{"compound": "TaOsSi", "space_group": "#216", "method": "r²SCAN", "magnetic moment per atom [μ_B/atom]": 0.00}
{"compound": "Sr2MnFeO5", "space_group": "#46", "method": "r²SCAN+U", "magnetic moment per atom [μ_B/atom]": 0.00}
{"compound": "ZnMn2O3", "space_group": "#9", "method": "r²SCAN", "largest altermagnetic band splitting [eV]": 0.37, "average AM spin splitting [eV]": 0.069, "energy by which the lowest altermagnetic ordering is favored over its best non-AM competitor [meV per magnetic atom]": 2.5}
{"compound": "MnRuO3", "space_group": "Pnma", "method": "r²SCAN+U", "density ρ [g/cc]": 6.52, "total DOS at the Fermi energy [per eV per atom]": 0.255}